Simulation summary

1. a-Si$_3$N$_4$ with 4.3 NH$_2$/nm² and 4.3 NH/nm², reaction N-H* + Ru(EtCp)2 → N-Ru(EtCp)* + EtCpH (Ru(EtCp)2 = bis(ethylcyclopentadienyl)ruthenium) at a full inhibitor layer of hexafluoroacetylacetone (enol) (bound by Hhfac + NH2* → C5HO2F6* + NH3; 1.7 per nm²), less one molecule per cell,, 1.16 nm² cell: r2SCAN+rVV10 (remark: one patch of a glass that a learned potential made; the slab has a lower form) d(H–C) of the reacting pair at the TS 1.31 angstrom, d(Ru–N) of the reacting pair at the TS 2.16 angstrom, d(N–H) of the reacting pair at the TS 1.40 angstrom, transition-state Ru···C separation, minimum of 5 reacting pairs 2.19 angstrom, largest of 5 reacting Ru–C interatomic distances at the saddle point 2.99 angstrom
2. TS1 for Ge-Si cleavage of Ge(OH)$_3$-SiH$_3$ (SiGe cluster model) by aqueous F⁻, 3 further explicit waters, etchant at 1 mol/L, associative path; at this point: Ge-F forms: B3LYP-D4/C-PCM Ge-Si bond distance (bond to the leaving group) 2.375 angstrom, magnitude of the imaginary frequency ν‡ 71 cm-1, bond-forming Ge–F distance 2.468 angstrom, ∠(incoming group···central atom–leaving group) 73 °
3. I atom elimination from GeI$_4$ upon gas-phase electron capture to leave the GeI$_3$⁻ anion: r2SCAN-D4//ωB97X-D3(BJ) (remark: not checked against measurements) thermodynamic threshold energy at 0 K -1.47 eV
4. monoclinic (P21/c) ZrO2 with Al on 18.8% of the cation sites and compensating vacancies on 4.69% of the O sites, stress-free, one quasi-random Zr26Al6O61 cell: r2SCAN+rVV10 (remark: not checked against measurements) one third of the trace of the optical dielectric tensor 4.55